compound & space group & theory & result \\
\hline
TbYO2Te & P21/m & DFT-r2SCAN & volume 20 Å³/atom \\
SrMgZnF6 & P-31c & DFT-r2SCAN & distance to the next valence band 0.00 eV \\
NbOCl2 & C2/m, monoclinic & r2SCAN+rVV10 & volume 20 Å³/atom \\
La2Ni2In & P4/mbm & DFT-r2SCAN & mean Bader charge (La) 1.26 e; mean Bader charge (Ni) -0.94 e; mean Bader charge (In) -0.64 e \\
SrZrTeO6 & P-31c, trigonal & DFT-HSE06 & calculated band gap 4.8 eV \\
CrMoO4F & P4/nmm, tetragonal & r2SCAN+U & volume 13 Å³/atom \\
Sr2CuIn7 & P-4m2, tetragonal & DFT-r2SCAN & states at the Fermi level 0.26 per eV per atom \\
Cs2Pd3Te4 & Fmmm, orthorhombic & r2SCAN+rVV10 shifted to the HSE06 gap & calculated onset above band gap 0.31 eV; onset of direct absorption at 10 per μm 1.90 eV; direct absorption at 589 nm 30 per μm; efficiency of an ideal solar cell 0.5 μm thick by direct absorption 24.1 % \\